gaseous Ir(OOH)F5 by ωB97M-V//ωB97X-D3(BJ) (remark: spin-contaminated; strong spin-orbit coupling is left out) -> energy of the quartet relative to the doublet 11.9 kJ/mol